DFT results

Q: What does HSE06 give for NaCu2P in R-3m?
A: The net magnetic moment μ is 0.0 μB per atom.

Task: estimate the vdW-DF-cx result for Be2SeI2 in I-4m2.
Answer: net magnetic moment μ 0.0 μB per atom